Computed values

Within r2SCAN+SOC, the (10-10) surface of Sc4RhPd2Ga [R-3m] (6.7 Å film) (remark: doubtful: it includes the strain energy of another functional's geometry) is found to have a surface energy of 1.56 J/m2. SrPb3O4 [Pm-3m] was studied in HSE06, where its calculated band gap equals 0.00 eV. C substituting for B in LaRu2In2B [P4/mmm] (1 in 4) was studied in r²SCAN, where its density of states within about 0.4 eV of the Fermi level equals 0.376 states/eV per atom. Co_Mn in a sheet of MnCa2I6 (substitution level 1/4) was studied in HSE12s, where its calculated widest gap near the Fermi level equals 4.004 eV, its calculated gap between filled and empty levels equals 4.004 eV, its net spin moment of the cell equals 18 μB and its largest spin moment on one atom equals 4.618 μB. copper trifluoride [Im-3, cubic] was studied in TM, where its density of states within about 0.4 eV of the Fermi level equals 0.384 states/eV per atom. Within LAK, BiHfMg [Fmmm, orthorhombic] is found to have a density of states within about 0.4 eV of the Fermi level of 0.424 states/eV per atom. Within r²SCAN, Mn2FeV3Ge2N2 [Fmm2, orthorhombic] is found to have a net magnetic moment of 0.64 μB/atom. Within PBEsol+SOC, an americium monophosphide(110) slab [Fm-3m, cubic] (11.9 Å thick layer) is found to have a work function of 3.25 eV.